1. clean Rh(111), Cl atom (bonded to In, and to Rh of the surface; one of 3 alike) of intact adsorbed InCl3, coverage 1.01 per nm²: PBEsol ΔSCF on r2SCAN+rVV10 geometries (remark: its lab check passed, but had no case like this; at best metastable, as a reacted form is lower) Cl 2p3/2 binding energy (referenced to the Fermi level, calibrated to one measured line) 197.73 eV
2. reaction HfCpCl3* → Hf(cyclo[CCHCHCHCH])Cl3* + H* on Hf/N-terminated HfN(100): RPBE//rev-vdW-DF2 forward activation barrier from the adsorbed reactant 1.08 eV, E<sub>TS</sub> relative to the gas-phase reactant -0.35 eV
3. amorphous In-Zn mixed oxide with a molar In-to-Zn ratio of 1:5, O atom (of those within 4 Å) whose 1s level changes most at an O vacancy holding one H (charge -1; with two electrons trapped on metals): HSE06 on r2SCAN geometries (remark: such values missed their lab check; a learned potential made the glass; most sites may ionize in a larger cell; some sites include a lasting rearrangement of the glass; most sites are probably less stable than at charge +1) ¹⁷O NMR quadrupolar coupling magnitude abs(C_Q), averaged over 19 sites 2.54 MHz, min abs(C_Q) of ¹⁷O over 19 sites 0.85 MHz, largest absolute ¹⁷O quadrupole coupling constant C_Q among 19 sites 4.86 MHz, 1σ scatter of absolute ¹⁷O C_Q values over 19 sites 1.17 MHz, absolute value of C_Q(¹⁷O), averaged over the 4 sites with 2 In + 2 Zn coordination 2.37 MHz, absolute value of C_Q(¹⁷O), averaged over the 7 sites with 1 In + 3 Zn coordination 1.92 MHz
4. α-cristobalite SiO<sub>2</sub>(101) with 4.9 Cl per nm² and adsorbed OH, coverage 0.61 per nm², intact: r2SCAN+rVV10 (remark: at best metastable, as a reacted form is lower in r2SCAN+rVV10) shortest O(adsorbate)-Si(surface) bond length 1.80 angstrom, largest-magnitude change in O-H bond length on adsorption (signed) -0.001 angstrom
5. SiCl<sub>4</sub> on Co/Si-terminated CoSi(100) + 3.2 Me-amd/nm² precoverage, 1.56 nm² cell, Me-amd: N,N'-dimethylacetamidinate: rev-vdW-DF2 (remark: the layer has a lower arrangement that the search missed) net Bader charge of the adsorbate -0.01 e, work function change upon adsorption, ΔΦ 0.02 eV, top harmonic vibrational frequency of the adsorbed species 590 1/cm
6. gaseous RuHF2, name: difluorohydridoruthenium: binary-encounter-Bethe (BEB) theory on G0W0 levels//ωB97X-D3(BJ) (remark: not checked against measurements) total ionization cross section at an incident electron energy of 100 eV 8.13 Å², total ionization cross section at an incident electron energy of 200 eV 7.14 Å², total ionization cross section at an incident electron energy of 500 eV 4.58 Å², total ionization cross section at an incident electron energy of 1000 eV 2.88 Å²
7. hydroxylated rutile SnO<sub>2</sub>(110) (4.7 terminal OH nm⁻², 4.7 bridging OH nm⁻²), reaction O-H* + SnBr4 → O-SnBr3* + HBr (first ligand exchange), 1.29 nm² cell: rev-vdW-DF2//r2SCAN+rVV10 (remark: r2SCAN+rVV10 missed its lab check on barriers; a lower path may exist; sensitive to the slab's thickness) surface reaction barrier from the adsorbed reactant, E<sub>act</sub> 1.15 eV, ΔE<sub>TS</sub> with reactants at infinite separation as reference 0.73 eV, barrier for the back reaction of the adsorbed products 0.61 eV, overall reaction barrier, maximum energy rise from any state to a subsequent state, including product desorption 1.15 eV
8. 4H-SiC, Ti–N complex (Ti<sub>Si</sub>–N<sub>i</sub>), 4H polytype, charge 0, spin 1/2, on the quasi-cubic site of Si, about Cs symmetry, nucleus: Ti with 1 N at 1.92 Å and 4 C at 2.01 to 2.06 Å, part of the defect, 1.92 Å from the atom with the most spin: HSE (remark: transition-metal guests' couplings missed their lab check) isotropic part of the ⁴⁷Ti hyperfine tensor 3.01 MHz, ⁴⁷Ti anisotropic hyperfine coupling b (A∥ = a + 2b) 0.56 MHz